Calculated properties

At the DFT (PBEsol) level, diffusion of the Ru self-interstitial along the Σ3 (112)[1-10] symmetric tilt grain boundary in CsCl-type RuAl (remark: not checked against measurements; the defect's lowest form includes an antisite, and might come apart) shows a segregation energy relative to the same defect in bulk RuAl (negative = favourable) of -1.26 eV.